DFT results

Within DD-RSH-CAM with spin-orbit coupling, Lu1 Nb3 O6 [P6322, No. 182] is found to have an offset of the lowest direct gap above the band gap calculated with DD-RSH-CAM of 0.00 eV. Within r2SCAN, Cd2 N5 Na1 Ta2 [Cmc21, No. 36] is found to have an E_form of -0.70 eV/atom. Within HSE06, Cu1 Li5 S3 [Imm2, No. 44] is found to have a cell volume per atom of 14.9 A^3/atom. Within r2SCAN, Ag1 B3 La2 Na2 O9 [Ima2, No. 46] is found to have a bulk modulus of 88 GPa. Interstitial O in La8Ni3CoO16 [C2/m] was studied in r2SCAN+U, where its O–host binding energy for a single guest atom equals 0.33 eV, its effective volume of one added oxygen atom equals -1.0 Å3, its change in total magnetic moment of the cell on adding one O atom equals 0.00 μB and its magnitude of the volume change on inserting one O atom equals 1.0 Å3. F2 S1 Sr2 [I4/mmm, No. 139] was studied in r2SCAN+rVV10, where its cell volume per atom equals 19.2 A^3/atom. Au3 Li1 O15 Sr10 (010) [Cm, No. 8] was studied in r2SCAN+rVV10, where its surface energy equals 0.83 J m⁻². When CdS (F-43m) is measured, the density is 4.82 g/cm³ (cubic). When CdS (P63mc) is measured, the cohesive energy is 131.6 kcal/mol. Within r2SCAN+rVV10, zinc-blende CdS [F-43m] is found to have a mass density of 4.80 g/cc and an E_coh of 2.97 eV/atom. Within r2SCANh, a neutral V vacancy in tetragonal zircon BiVO4 [I41/amd] (V-rich) is found to have an E_form of 11.77 eV. Within r2SCAN, Mn2AuTe6 [P21/c] is found to have a magnetic moment per atom of 0.01 Bohr magnetons per atom. When CdTiO3 (Pnma) is measured, the bulk modulus is 212 GPa (perovskite, isotropic aggregate). Within r2SCAN, orthorhombic cadmium titanium oxide [Pnma, No. 62] is found to have a bulk modulus of 211 GPa. Mo1 O6 W1 [P-1, No. 2] was studied in r2SCAN, where its cell volume per atom equals 13.4 A^3/atom. Within r2SCAN+rVV10, MoZn15 [P-6m2] is found to have a cell volume per atom of 14.0 A^3/atom. Within r2SCAN+U, NiAs2O6 [P-31m] is found to have a calculated Eg^dir of 3.76 eV. Within r2SCAN+rVV10, a neutral Ba vacancy in Ba2AgO3 [Immm] (Ba-rich) is found to have an E_form of 6.15 eV. Mg2 O15 Ti7 [P21/m, No. 11] was studied in r2SCAN, where its bulk modulus equals 183 GPa. Within r2SCAN+rVV10, Ni1 Te3 (100) [P2/m, No. 10] (spin polarisation off) is found to have a work function of 4.54 eV. Os2 Si1 Ti1 [Fm-3m, No. 225] was studied in r2SCAN+rVV10, where its E_form equals -0.70 eV/atom. Au1 Pd3 S4 [P2/m, No. 10] was studied in r2SCAN, where its mass density equals 6.82 g/cc, its signed distance to the hull of all other phases (positive above) equals 29 meV atom⁻¹, its E_coh equals 3.80 eV/atom and its density of states at the Fermi level equals 0.31 per eV per atom. C2 O1 Zr4 (101) [C2/m, No. 12] was studied in r2SCAN, where its surface energy equals 1.91 J m⁻². Within r2SCAN, Ca1 F6 Hg1 Rb2 [R3, No. 146] is found to have a mass density of 4.42 g/cc, a signed distance to the hull of all other phases (positive above) of 48 meV atom⁻¹ and an E_coh of 3.83 eV/atom. Within r2SCAN+rVV10, In1 Pd1 Te2 (0001) [P-3m1, No. 164] is found to have a surface energy of 0.13 J m⁻². Within r2SCAN, C1 N5 Zr6 [C2/m, No. 12] is found to have an E_form of -1.81 eV/atom. Hf16Nb17Ge15 [Cm] was studied in a learned potential, harmonic, on a structure that the potential relaxed and DFT didn't, where its lowest zone-center optical phonon frequency (MLIP, imaginary shown as negative) equals 27 cm-1, its MLIP highest zone-center phonon frequency without the non-analytical correction equals 299 cm-1, its lowest cell-doubling zone-boundary phonon frequency (MLIP, imaginary modes shown as negative) equals 30 cm-1, its MLIP minimum phonon frequency ω_min (negative if imaginary, otherwise 0) equals 0 cm-1, its upper limit of the phonon spectrum predicted by an ML potential equals 299 cm-1 and its ⟨ωph⟩ (ML potential) equals 171 cm-1.